Q: What does r2SCAN meta-GGA give for intermetallic VMnGa5 (110) (space group #127)?
A: The surface energy is 1.10 J m-2.

Q: What does r2SCAN meta-GGA give for the (130) facet of BaCo5P3 (barium cobalt phosphide) (space group #63)?
A: The surface energy is 1.36 J m-2.

Q: What does r2SCAN meta-GGA give for the (10-1) facet of RbLiCd3S4 (rubidium lithium cadmium sulfide) (space group #8)?
A: The surface energy is 0.38 J m-2.

Q: What does r²SCAN+rVV10 give for GaAsS3 (010) (space group #36)?
A: The surface energy is 0.14 J m-2.

Task: estimate the r2SCAN meta-GGA result for the (101) facet of Sr3As4 (strontium arsenide) (space group #43).
Answer: surface energy 0.57 J m-2

Task: estimate the r2SCAN meta-GGA result for the (010) surface of BaO3 (space group Aea2).
Answer: surface energy 0.41 J m-2

Task: estimate the r2SCAN meta-GGA result for the (110) surface of In2GeSe (space group I-42d).
Answer: surface energy 0.48 J m-2

Task: estimate the r2SCAN meta-GGA result for intermetallic Dy6Mn23 (110) (space group #225).
Answer: surface energy 1.58 J m-2

Task: estimate the r²SCAN+rVV10 result for the (11-1) facet of BiInO4 (bismuth indium oxide) (space group #13).
Answer: surface energy 1.35 J m-2

Task: estimate the r2SCAN meta-GGA result for Sc4SiS2 (130) (space group #36).
Answer: surface energy 0.93 J m-2

Task: estimate the r²SCAN+rVV10 result for the (100) surface of CaSbO2Cl (space group P21/m).
Answer: surface energy 0.42 J m-2

Q: What does r²SCAN+rVV10 give for the (102) facet of BaCdS2 (barium cadmium sulfide) (space group #62)?
A: The surface energy is 0.68 J m-2.

Q: What does r2SCAN meta-GGA give for the (111) surface of LiMgAs (space group F-43m) (remark: may be polar)?
A: The surface energy is 0.73 J m-2.

Task: estimate the r²SCAN+rVV10 result for the (100) facet of AgCdAlTe3 (silver cadmium aluminum telluride) (space group #8) (remark: may be polar).
Answer: surface energy 0.44 J m-2

Task: estimate the r2SCAN meta-GGA result for the (100) surface of Na2SrSiS4 (space group I-42m).
Answer: surface energy 0.38 J m-2

Q: What does r²SCAN+rVV10 give for the (010) facet of Ga2Te3 (gallium telluride) (space group #9)?
A: The surface energy is 0.43 J m-2.

Task: estimate the r2SCAN meta-GGA result for the (111) surface of Ca5Al6O14 (space group Cmc21).
Answer: surface energy 1.28 J m-2

Task: estimate the r²SCAN+rVV10 result for the (11-1) surface of Ba5Bi2O2 (space group C2/m) (remark: perhaps lowered by a distortion).
Answer: surface energy 0.55 J m-2

Task: estimate the r2SCAN meta-GGA result for FeB-type ZrGe (211).
Answer: surface energy 1.49 J m-2

Q: What does r2SCAN meta-GGA give for Mg2Te3O8 (110) (space group #15)?
A: The surface energy is 0.47 J m-2.

Q: What does r²SCAN+rVV10 give for the (310) surface of Tl2MnSnTe4 (space group I-42m)?
A: The surface energy is 0.39 J m-2.

Task: estimate the r2SCAN meta-GGA result for the (011) surface of monazite-type LaAsO4 (space group P21/c).
Answer: surface energy 0.56 J m-2

Q: What does r2SCAN meta-GGA give for the (107) facet of Sr2Cu6As5 (strontium copper arsenide) (space group #139)?
A: The surface energy is 0.46 J m-2.

Q: What does r2SCAN meta-GGA give for the (011) facet of MoMnAs2 (molybdenum manganese arsenide) (space group #11)?
A: The surface energy is 1.11 J m-2.